| Crystal | Case | Method | Remark | Result |
|---|---|---|---|---|
| cassiterite (SnO2) | Ce-for-Sn substitution | r2SCAN | this charge state isn't settled | closest cerium–oxygen distance, charge state +1 2.14 angstrom; displacement of Ce from the lattice site in charge state +1 0.17 angstrom |
| bare W(110) slab | N atom (bonded to 3 W of the surface) of reacted NF3 (split into N (on W) and 3 × F (on W)), 0.88 nm⁻² coverage | r2SCAN on r2SCAN+rVV10 geometries | other products may be lower | ground-state partial charge on N from Bader analysis -1.28 e; Q_Bader of N (final state, incl. core-hole charge) -1.18 e; increase in the adsorbate's Bader electron population with the core hole (an overestimate of the charge transfer) 0.91 |